First-principles data

calcium palladium manganese germanide CaPdMnGe2 (I-4m2, tetragonal); SevenNet-0 (machine-learned potential); elastic constant C44 17.66 GPa; Poisson's ratio (Hill average) 0.374; longitudinal speed of sound in a polycrystal 3.890 km/s; transverse speed of sound in a polycrystal 1.743 km/s; elastic Debye temperature 220.5 K
barium palladium oxide BaPdO3 (C2/m, monoclinic); DFT (r2SCAN) (remark: doubtful); electron effective mass 1.16 m_e
WMoSSe3 (P-6m2, hexagonal); DFT-LDA; calculated widest gap near the Fermi level 0.604 eV; calculated gap between filled and empty levels 0.604 eV
La2Rh3ZnP4 (P-4m2), Mg substituting for Zn, 1 in 4; DFT (r2SCAN); density of states within about 0.4 eV of the Fermi level 0.357 states/eV per atom